DFT results

Cs2InBi2 (space group C2/m, #12); r2SCAN+rVV10; plasma frequency ω_p: 0.88 eV; rms electron group velocity at E_F: 2.04 ×10⁵ m/s; ρλ: 147 ×10⁻¹⁶ Ω m²; minimum plasma frequency: 0.59 eV; maximum Drude plasma frequency: 1.19 eV; ρ_0λ along the best axis: 90.8 ×10⁻¹⁶ Ω m²
Hf4IrPd (space group P4/mcc, #124); r²SCAN; mean Bader atomic volume of hafnium: 17.7 Å^3; mean Bader atomic volume of iridium: 24.5 Å^3; mean Bader atomic volume of palladium: 22.7 Å^3
Y6C3OS2 (space group C2/m, #12); r²SCAN; reflectance at 450 nm: 28 %; reflectance at 550 nm: 30 %; reflectance at 633 nm: 31 %; reflectance at 650 nm: 31 %
Ca2LaBiN (space group P4/mmm, #123); r2SCAN+rVV10; formation enthalpy: -1.18 eV per atom